Computed values

Formula; Space group; Functional; Result
Sc5Au2; Ibam; r2SCAN meta-GGA; Sc–Au nearest-neighbor distance 2.68 Å
Sc2TiPt9; P4/mmm; r2SCAN meta-GGA; "reflectance (λ = 450 nm) 60 %; reflectance (λ = 550 nm) 61 %; reflectance (λ = 633 nm) 57 %; reflectance (λ = 650 nm) 57 %"
CsCeF5; P21/c; r2SCAN meta-GGA; "mean Cs Bader volume 34.2 Å^3; mean Ce Bader volume 14.3 Å^3; mean F Bader volume 14.5 Å^3"
Fr3ZnH5; I4/mcm; r2SCAN meta-GGA; "density of states effective mass for electrons 2.3 m0; effective conduction band density of states (300 K) 8.8e+19 per cm³; ΔE to next CB 0.00 eV; effective mass (holes) 0.70 m0; density-of-states mass md* for holes 0.68 m0; effective density of states for holes at T = 300 K 1.4e+19 per cm³"
La2In3Ga; Pmm2; r2SCAN meta-GGA; Fermi-level density of states 0.47 per eV per atom
Cu2Al; P-3m1; r2SCAN meta-GGA; "L* (CIELAB colour) 75; CIELAB a* (+ red, − green) -5; colour coordinate b* -7; metric chroma C*ab 8"
Zr8Ni3Ag; P4/mmm; r2SCAN meta-GGA; "mean Bader effective charge QB of Zr 0.73 e; mean Bader effective charge QB of Ni -1.42 e; mean Bader effective charge QB of Ag -1.14 e"
Cs3Ag2PuCl9; P-3m1; r2SCAN+U; "local magnetic moment on Ag -0.13 μB; local magnetic moment on Pu 4.32 μB"